Calculated properties

Q: What does HSE06 on r²SCAN geometries give for an In atom (bonded to 5 O; 3.95 Å from the defect) at an O vacancy holding one H (charge -1; as H on metal; the missing O was bonded to 2 In and 1 Zn; nearest metals In at 1.5 Å, In at 1.8 Å, Zn at 2.1 Å, Ga at 3.3 Å and Zn at 3.5 Å) in low-density amorphous InGaZnO4 (5.24 g/cm³) (remark: such values missed their lab check, which had only other elements; a learned potential made the glass; it may ionize in a larger cell; metals trap two of the electrons, and in HSE06 such forms are almost never as stable as charge +1)?
A: The ¹¹⁵In quadrupole coupling C_Q (eQV_zz/h) is -350 MHz.

Task: estimate the LAK on r²SCAN geometries result for an In atom (bonded to 6 O at 2.05 to 2.49 Å) in amorphous In-Ga oxide (In:Ga = 3:1) (defect-free, quenched sample 7) (remark: such values missed their lab check, which had only other elements; a learned potential made the glass).
Answer: ¹¹⁵In quadrupole coupling C_Q (eQV_zz/h) -205 MHz

Q: What does LAK on r²SCAN geometries give for an In atom (bonded to 6 O at 2.14 to 2.29 Å) in amorphous 2:1:2 indium-gallium-zinc oxide (quenched structure 7, no defects) (remark: such values missed their lab check, which had only other elements; a learned potential made the glass)?
A: The ¹¹⁵In quadrupole coupling C_Q (eQV_zz/h) is 93 MHz.

Q: What does LAK on r²SCAN geometries give for an In atom (bonded to 5 O; to 6 O without the defect; 2.13 Å from the defect) at an O vacancy (charge +2; the missing O was bonded to 3 In; nearest metals In at 2.1 Å, In at 2.2 Å, In at 2.5 Å, In at 3.4 Å and In at 3.8 Å) in In2O3 (amorphous) (remark: such values missed their lab check, which had only other elements; a learned potential made the glass)?
A: The ¹¹⁵In quadrupole coupling C_Q (eQV_zz/h) is 188 MHz.

Task: estimate the r2SCAN meta-GGA result for an In atom (bonded to 6 O; 3.86 Å from the defect) at an O vacancy holding one H (charge -1; as H on metal; the missing O was bonded to 4 Zn; nearest metals Zn at 1.8 Å, Zn at 1.9 Å, Zn at 2.1 Å, Zn at 2.1 Å and Ga at 3.5 Å) in amorphous 5:1:6 indium-gallium-zinc oxide (remark: such values missed their lab check, which had only other elements; a learned potential made the glass; it may ionize in a larger cell; metals trap two of the electrons, and in HSE06 such forms are almost never as stable as charge +1).
Answer: ¹¹⁵In quadrupole coupling C_Q (eQV_zz/h) 162 MHz and electric field gradient asymmetry parameter 0.69

Q: What does LAK on r²SCAN geometries give for an In atom (bonded to 5 O; 3.74 Å from the defect) at an O vacancy (charge +2; the missing O was bonded to 4 In; nearest metals In at 2.2 Å, In at 2.3 Å, In at 2.3 Å, In at 2.5 Å and In at 3.6 Å) in indium gallium oxide (amorphous, 2 In per 1 Ga) (remark: such values missed their lab check, which had only other elements; a learned potential made the glass)?
A: The ¹¹⁵In quadrupole coupling C_Q (eQV_zz/h) is 124 MHz.

Q: What does r2SCAN meta-GGA give for an In atom (neighbours O at 2.06, 2.10, 2.16 and 2.21 Å; H at 1.80 Å; nearest metal Ga at 3.14 Å; 1.8 Å from the defect) at an O vacancy holding two H (charge 0; as two H on metals; the missing O was bonded to 3 In and 1 Ga; nearest metals In at 1.9 Å, In at 2.1 Å, Ga at 2.4 Å, In at 2.5 Å and In at 3.9 Å) in indium gallium oxide (amorphous, 1 In per 1 Ga) (remark: such values missed their lab check, which had only other elements; a learned potential made the glass)?
A: The ¹¹⁵In quadrupole coupling C_Q (eQV_zz/h) is -183 MHz and the electric field gradient asymmetry parameter is 0.57.

Q: What does LAK on r²SCAN geometries give for an In atom (bonded to 6 O at 2.07 to 2.38 Å) in amorphous 10:1:1 indium-gallium-zinc oxide (quenched structure 5, no defects) (remark: such values missed their lab check, which had only other elements; a learned potential made the glass)?
A: The ¹¹⁵In quadrupole coupling C_Q (eQV_zz/h) is 133 MHz.

Q: What does r2SCAN meta-GGA give for an In atom (bonded to 6 O; 2.92 Å from the defect) at interstitial H (charge +1; as a hydroxyl; nearest metals Zn at 2.4 Å, Ga at 2.5 Å, Zn at 2.5 Å, In at 2.9 Å and In at 3.1 Å) in amorphous In-Ga-Zn oxide (In:Ga:Zn = 3:2:1) (remark: such values missed their lab check, which had only other elements; a learned potential made the glass)?
A: The ¹¹⁵In quadrupole coupling C_Q (eQV_zz/h) is 172 MHz and the electric field gradient asymmetry parameter is 0.60.

Task: estimate the HSE06 on r²SCAN geometries result for an In atom (bonded to 5 O; 3.94 Å from the defect) at an O vacancy holding one H (charge -1; as H on metal; the missing O was bonded to 3 Zn; nearest metals Zn at 1.7 Å, Zn at 1.7 Å, Zn at 2.8 Å, Zn at 3.1 Å and In at 3.1 Å) in amorphous In-Zn oxide (In:Zn = 1:2) (remark: such values missed their lab check, which had only other elements; a learned potential made the glass; it may ionize in a larger cell; metals trap two of the electrons, and in HSE06 such forms are almost never as stable as charge +1; includes a lasting rearrangement of the glass).
Answer: ¹¹⁵In quadrupole coupling C_Q (eQV_zz/h) 341 MHz

Task: estimate the HSE06 on r²SCAN geometries result for an In atom (with a share of the trapped electrons; neighbours O at 2.14, 2.20, 2.25, 2.26 and 2.27 Å; nearest metal Ga at 2.81 Å; 2.0 Å from the defect) at an O vacancy with one H 3.9 Å away (charge -1; as H on metal; the missing O was bonded to 1 In, 2 Ga and 1 Zn; the metals nearest to the vacant site are Ga at 1.8 Å, In at 2.0 Å, In at 2.2 Å, Zn at 2.5 Å and In at 3.2 Å) in amorphous 1:2:1 indium-gallium-zinc oxide (remark: such values missed their lab check, which had only other elements; a learned potential made the glass; the structure isn't a minimum in HSE06; metals trap two of the electrons, and in HSE06 such forms are almost never as stable as charge +1; the sign means little, as η is near 1).
Answer: ¹¹⁵In quadrupole coupling C_Q (eQV_zz/h) -111 MHz and electric field gradient asymmetry parameter 1

Task: estimate the LAK on r²SCAN geometries result for an In atom (bonded to 6 O; 2.78 Å from the defect) at interstitial H (charge +1; as a hydroxyl; nearest metals In at 2.5 Å, In at 2.6 Å, In at 2.7 Å, In at 2.8 Å and In at 3.2 Å) in indium zinc oxide (amorphous, 5 In per 1 Zn) (remark: such values missed their lab check, which had only other elements; a learned potential made the glass).
Answer: ¹¹⁵In quadrupole coupling C_Q (eQV_zz/h) 132 MHz

Task: estimate the HSE06 on r²SCAN geometries result for an In atom (bonded to 5 O; 2.82 Å from the defect) at an O vacancy (charge +2; the missing O was bonded to 1 In and 2 Ga; nearest metals Ga at 2.1 Å, Ga at 2.2 Å, In at 2.8 Å, In at 3.4 Å and In at 3.5 Å) in amorphous 3:1:1 indium-gallium-zinc oxide (remark: such values missed their lab check, which had only other elements; a learned potential made the glass).
Answer: ¹¹⁵In quadrupole coupling C_Q (eQV_zz/h) 304 MHz

Q: What does r2SCAN meta-GGA give for an In atom (bonded to 7 O; to 6 O without the defect; 3.23 Å from the defect) at interstitial H (charge -1; as a hydroxyl; nearest metals Ga at 2.5 Å, In at 2.6 Å, In at 2.7 Å, In at 3.0 Å and In at 3.2 Å) in amorphous In-Ga-Zn oxide (In:Ga:Zn = 2:3:1) (remark: such values missed their lab check, which had only other elements; a learned potential made the glass; it may ionize in a larger cell; metals trap two of the electrons, and in HSE06 such forms are almost never as stable as charge +1; the sign means little, as η is near 1)?
A: The ¹¹⁵In quadrupole coupling C_Q (eQV_zz/h) is -201 MHz and the electric field gradient asymmetry parameter is 0.99.

Q: What does r2SCAN meta-GGA give for an In atom (bonded to 5 O; 3.93 Å from the defect) at interstitial H (charge -1; as a hydroxyl; nearest metals In at 2.5 Å, In at 2.5 Å, Zn at 2.5 Å, In at 2.8 Å and In at 3.0 Å) in amorphous In-Ga-Zn oxide (In:Ga:Zn = 4:1:1) (remark: such values missed their lab check, which had only other elements; a learned potential made the glass; metals trap two of the electrons, and in HSE06 such forms are almost never as stable as charge +1; includes a lasting rearrangement of the glass)?
A: The ¹¹⁵In quadrupole coupling C_Q (eQV_zz/h) is -225 MHz and the electric field gradient asymmetry parameter is 0.75.

Q: What does LAK on r²SCAN geometries give for an In atom (bonded to 5 O at 2.02 to 2.31 Å) in amorphous In-Ga-Zn oxide (In:Ga:Zn = 2:1:3) (defect-free, quenched sample 7) (remark: such values missed their lab check, which had only other elements; a learned potential made the glass)?
A: The ¹¹⁵In quadrupole coupling C_Q (eQV_zz/h) is -300 MHz.

Q: What does LAK on r²SCAN geometries give for an In atom (bonded to 6 O at 2.03 to 2.30 Å) in amorphous In-Ga oxide (In:Ga = 1:2) (defect-free, quenched sample 4) (remark: such values missed their lab check, which had only other elements; a learned potential made the glass)?
A: The ¹¹⁵In quadrupole coupling C_Q (eQV_zz/h) is 214 MHz.

Task: estimate the r2SCAN meta-GGA result for an In atom (bonded to 4 O; 3.14 Å from the defect) at interstitial H (charge -1; as a hydroxyl; nearest metals Zn at 2.6 Å, In at 2.7 Å, In at 3.0 Å, In at 3.1 Å and In at 3.1 Å) in amorphous In-Ga-Zn oxide (In:Ga:Zn = 2:1:1) (remark: such values missed their lab check, which had only other elements; a learned potential made the glass; metals trap two of the electrons, and in HSE06 such forms are almost never as stable as charge +1; includes a lasting rearrangement of the glass).
Answer: ¹¹⁵In quadrupole coupling C_Q (eQV_zz/h) 259 MHz and electric field gradient asymmetry parameter 0.51

Q: What does HSE06 on r²SCAN geometries give for an In atom (bonded to 5 O; 3.89 Å from the defect) at an O vacancy with one H 2.5 Å away (charge -1; as H on metal; the missing O was bonded to 3 In and 1 Zn; the metals nearest to the vacant site are In at 1.6 Å, In at 1.8 Å, Zn at 2.7 Å, In at 2.7 Å and In at 3.3 Å) in amorphous 5:1:3 indium-gallium-zinc oxide (remark: such values missed their lab check, which had only other elements; a learned potential made the glass; metals trap two of the electrons, and in HSE06 such forms are almost never as stable as charge +1)?
A: The ¹¹⁵In quadrupole coupling C_Q (eQV_zz/h) is -138 MHz.

Q: What does r2SCAN meta-GGA give for an In atom (bonded to 5 O; 3.04 Å from the defect) at interstitial H (charge -1; as a hydroxyl; nearest metals Zn at 2.4 Å, Zn at 2.4 Å, Zn at 2.7 Å, Zn at 2.7 Å and Zn at 3.0 Å) in amorphous In-Zn oxide (In:Zn = 1:5) (remark: such values missed their lab check, which had only other elements; a learned potential made the glass; it may ionize in a larger cell; metals trap two of the electrons, and in HSE06 such forms are almost never as stable as charge +1; includes a lasting rearrangement of the glass)?
A: The ¹¹⁵In quadrupole coupling C_Q (eQV_zz/h) is -174 MHz and the electric field gradient asymmetry parameter is 0.87.

Task: estimate the r2SCAN meta-GGA result for an In atom (bonded to 5 O; 3.92 Å from the defect) at an O vacancy holding one H (charge +1; as H on metal; the missing O was bonded to 2 In and 2 Zn; nearest metals Zn at 2.2 Å, Zn at 2.3 Å, In at 2.3 Å, In at 2.6 Å and In at 3.0 Å) in indium zinc oxide (amorphous, 2 In per 1 Zn) (remark: such values missed their lab check, which had only other elements; a learned potential made the glass).
Answer: ¹¹⁵In quadrupole coupling C_Q (eQV_zz/h) -263 MHz and electric field gradient asymmetry parameter 0.89

Q: What does HSE06 on r²SCAN geometries give for an In atom (bonded to 5 O; 3.78 Å from the defect) at an O vacancy with one H 3.4 Å away (charge -1; as H on metal; the missing O was bonded to 1 In, 1 Ga and 2 Zn; the metals nearest to the vacant site are In at 1.4 Å, In at 2.1 Å, In at 2.1 Å, Zn at 3.0 Å and Ga at 3.4 Å) in amorphous 4:2:3 indium-gallium-zinc oxide (remark: such values missed their lab check, which had only other elements; a learned potential made the glass; metals trap two of the electrons, and in HSE06 such forms are almost never as stable as charge +1)?
A: The ¹¹⁵In quadrupole coupling C_Q (eQV_zz/h) is -195 MHz.

Q: What does r2SCAN meta-GGA give for an In atom (bonded to 6 O and 1 H; to 6 O without the defect; 2.09 Å from the defect) at an O vacancy with one H 4.1 Å away (charge -1; as H on metal; the missing O was bonded to 1 In and 3 Zn; the metals nearest to the vacant site are In at 1.4 Å, Zn at 1.8 Å, Zn at 2.1 Å, Zn at 2.7 Å and Zn at 3.3 Å) in indium zinc oxide (amorphous, 1 In per 3 Zn) (remark: such values missed their lab check, which had only other elements; a learned potential made the glass; it may ionize in a larger cell; metals trap two of the electrons, and in HSE06 such forms are almost never as stable as charge +1)?
A: The ¹¹⁵In quadrupole coupling C_Q (eQV_zz/h) is 112 MHz and the electric field gradient asymmetry parameter is 0.85.

Q: What does LAK on r²SCAN geometries give for an In atom (bonded to 5 O and 1 H; to 6 O without the defect; 2.40 Å from the defect) at an O vacancy holding one H (charge +1; as H on metal; the missing O was bonded to 2 In and 2 Zn; nearest metals Zn at 1.7 Å, In at 2.2 Å, In at 2.5 Å, Zn at 2.7 Å and Ga at 3.2 Å) in amorphous 1:1:2 indium-gallium-zinc oxide (remark: such values missed their lab check, which had only other elements; a learned potential made the glass)?
A: The ¹¹⁵In quadrupole coupling C_Q (eQV_zz/h) is 157 MHz.

Q: What does r2SCAN meta-GGA give for an In atom (bonded to 6 O; 3.97 Å from the defect) at an O vacancy (charge +2; the missing O was bonded to 2 Ga and 1 Zn; nearest metals Ga at 2.0 Å, Zn at 2.5 Å, Zn at 3.1 Å, Ga at 3.2 Å and Zn at 3.4 Å) in amorphous 1:3:6 indium-gallium-zinc oxide (remark: such values missed their lab check, which had only other elements; a learned potential made the glass; includes a lasting rearrangement of the glass)?
A: The ¹¹⁵In quadrupole coupling C_Q (eQV_zz/h) is 155 MHz and the electric field gradient asymmetry parameter is 0.32.

Task: estimate the r2SCAN meta-GGA result for an In atom (with a share of the trapped electrons; neighbours O at 2.07, 2.11 and 2.19 Å; nearest metal In at 2.75 Å; 4.09 Å from the defect) at interstitial H (charge -1; as a hydroxyl; nearest metals Zn at 2.5 Å, In at 2.6 Å, Zn at 2.9 Å, In at 2.9 Å and Zn at 3.4 Å) in amorphous In-Ga-Zn oxide (In:Ga:Zn = 1:1:4) (remark: such values missed their lab check, which had only other elements; a learned potential made the glass; metals trap two of the electrons, and in HSE06 such forms are almost never as stable as charge +1; includes a lasting rearrangement of the glass).
Answer: ¹¹⁵In quadrupole coupling C_Q (eQV_zz/h) 239 MHz and electric field gradient asymmetry parameter 0.77